HfZr$_{3}$Pt$_{4}$Ga$_{2}$Bi$_{2}$ (#5) by HSE06 => hole effective mass (harmonic mean over directions) 0.405 mₑ, excess enthalpy over a mechanical mixture of I$\bar{4}$2d Zr$_{2}$Pt$_{2}$GaBi and I$\bar{4}$2d Hf$_{2}$Pt$_{2}$GaBi -0.378 meV per atom
BaSrRhO$_{3}$ (#12), S replacing O (site 2 of 3), 1/18 substitution by PBEsol => substitution energy 2.22 eV
Zr$_{2}$Nb$_{2}$C$_{3}$ (#12) by PET-OMAD-S (machine-learned potential) => bulk elastic modulus 190 GPa
Nb$_{3}$Ni$_{5}$Sb$_{5}$(1 0 0) (#5), 9.2 Å slab by r2SCAN => surface energy 1.72 J/m2
Mg4La4Zn3CdIn4 (P-43m) by PET-MAD-S 1.6 (machine-learned potential) => S-wave velocity of the polycrystalline material 1.651 km s⁻¹, Debye temperature from elastic constants 190.7 K
Nb$_{3}$Pd$_{2}$(1 0 1) (#139), 8.3 Å slab by optB88-vdW (remark: doubtful: it includes the strain energy of another functional's geometry) => surface energy 2.39 J/m2
Ba$_{4}$La$_{3}$YTe$_{8}$ (#166), neutral Ba monovacancy (site 2 of 2), 32-atom simulation cell, with respect to the elemental phases by PBEsol (remark: doubtful) => defect formation enthalpy ΔH$_{f}$ 2.13 eV
Pd$_{9}$Au$_{2}$Zn (#123) by r2SCAN => average DOS within approximately ±0.4 eV of the Fermi level 0.975 states/eV per atom
24R-SiC (R3m), W substituting for Si (site 4 of 8), 4.17% W by r2SCAN => total magnetization of the cell 2 Bohr magnetons, largest local magnetic moment (spin contribution) 0.927 Bohr magnetons
Co5Ge (Cmmm) by HSE06 => average DOS within approximately ±0.4 eV of the Fermi level 0.335 states/eV per atom, electron spin polarization in an energy window around E$_{F}$ -28.66 %, largest local magnetic moment (spin contribution) 1.850 Bohr magnetons
NbAlC(1 1 0) (#129), 6.6 Å slab by r2SCAN+rVV10 => surface energy 1.33 J/m2
Hf2VS4Te2, Cl substituting for S (next to 1 Hf and 2 V) in a sheet, 1 in 12 by HSE06 => largest local magnetic moment (spin contribution) 1.786 Bohr magnetons
VPt$_{14}$Ni (#123), neutral Pt monovacancy (site 5 of 5), supercell of 32 atoms by r2SCAN (remark: doubtful) => average DOS within approximately ±0.4 eV of the Fermi level 1.089 states/eV per atom, total magnetization of the cell 5.348 Bohr magnetons
Sr2SnS3 (C2/c) by HSE06 => energy at which optical absorption first reaches 10 per micrometre 2.720 eV, spectral reflectance at 589 nm 23.95 %, refractive index n (λ = 589 nm) 2.917, k at 589 nm 0.000, refractive index n (λ = 193 nm) 1.534, k at 193 nm 1.546
CrPt$_{5}$(1 0 1) (#123), 10.6 Å slab by PBEsol (remark: doubtful) => theoretical bandgap energy 0.00 eV
Sc3Hf2N4 (C2/m) by r2SCAN => a-axis length 10.62 Å, lattice parameter b 3.217 Å, c lattice constant 7.820 Å
SrMgC4 (C2/m) by LDA (remark: doubtful: it includes the strain energy of another functional's geometry) => excess enthalpy over a mechanical mixture of C2/m MgC$_{2}$ and C2/m SrC$_{2}$ -2.119 meV per atom
Cu$_{3}$AgCd$_{2}$Ge$_{2}$Se$_{4}$Te$_{4}$ (#1) by PBEsol => atomic volume 25.9 Å3/atom
ScIn$_{2}$Al$_{2}$N$_{5}$ (#44), B replacing Al, 1/10 substitution by DD-RSH-CAM => theoretical widest band gap in the vicinity of the Fermi level 3.053 eV, theoretical HOMO-LUMO energy gap ΔE$_{HL}$ 3.053 eV
TiSi$_{2}$ (#153), Mg replacing Ti, 1/9 substitution by BEEF-vdW (remark: doubtful: it includes the strain energy of another functional's geometry) => substitution energy 2.68 eV
ScAgZn$_{2}$(1 1 0) (#216), 9.0 Å slab by HSE06 (remark: doubtful: it includes the strain energy of another functional's geometry) => surface energy 1.14 J/m2
TaWN (P3m1) by r2SCAN => a-axis length 3.032 Å, c lattice constant 4.831 Å
Ga7AlTe2Se6 (P3m1) by r2SCAN+D3(BJ) => a-axis length 3.839 Å, c lattice constant 32.60 Å
Ca$_{2}$Sn$_{2}$AsP, (110) slab, approximately 12 Å thick, with Ba on the outermost Ca sites by PBEsol => average DOS within approximately ±0.2 eV of the Fermi level 0.271 states/eV per atom